Calculated properties

Q: What does revPBE give for a two-dimensional crystal of CrFeBr<sub>6</sub> (+0.8% biaxial strain in its plane) (remark: not the ground state)?
A: The electron affinity χ is 5.91 eV.

Q: What does BLYP give for a two-dimensional crystal of lead bromide (+2.4% biaxial strain in its plane)?
A: The electron affinity χ is 4.07 eV.

Q: What does WC give for a two-dimensional crystal of MnBi<sub>2</sub>S<sub>4</sub> (+1% biaxial strain in its plane)?
A: The electron affinity χ is 4.82 eV.

Q: What does DFT-PBEsol give for a two-dimensional crystal of arsenic trisulfide (-1% uniaxial strain in its plane, at right angles to a shortest lattice vector)?
A: The electron affinity χ is 3.83 eV.

Task: estimate the DFT-PBE result for a sheet of InGaSe2 (remark: doubtful).
Answer: electron affinity χ 4.60 eV

Task: estimate the DFT (r2SCAN) result for a two-dimensional crystal of Ge<sub>2</sub>S<sub>3</sub>Se (remark: doubtful).
Answer: electron affinity χ 5.64 eV

Task: estimate the rSCAN result for a sheet of HfNI.
Answer: electron affinity χ 4.00 eV

Q: What does DFT-PBE give for a two-dimensional crystal of Pb<sub>3</sub>GeSe<sub>4</sub> (remark: doubtful)?
A: The electron affinity χ is 2.85 eV.

Q: What does RPBE give for a sheet of MoSe2 (on the lattice of MoS2)?
A: The electron affinity χ is 3.74 eV.

Q: What does WC give for a two-dimensional crystal of Sc<sub>2</sub>BiSbSe<sub>4</sub>Te<sub>2</sub> (+2% biaxial strain in its plane) (remark: doubtful)?
A: The electron affinity χ is 3.41 eV.

Q: What does DFT-PBEsol give for a sheet of ZrTiSn2S8?
A: The electron affinity χ is 5.77 eV.

Q: What does DFT-PBE give for a sheet of GeSnCl4 (on the lattice of CdSnCl4)?
A: The electron affinity χ is 4.44 eV.